{"compound": "[OsO4(OH)]⁻ in aqueous solution", "system": "trigonal bipyramidal, S = 0", "method": "B3LYP-D4/C-PCM with 12 explicit outer waters", "mean bond length from Os to oxo [Å]": 1.724, "mean bond length from Os to hydroxide [Å]": 2.192, "mean number of hydrogen bonds donated to the outer waters": 0.7, "mean number of hydrogen bonds accepted from the outer waters": 3.7}